DFT results

With r²SCAN+rVV10, we obtain for In4Ga3BSb8 in P3m1 (remark: doubtful: it includes the strain energy of another functional's geometry) an InBSb2–InGaSb2 mixing energy (P3m1 endmembers as reference) of -1.477 meV/atom.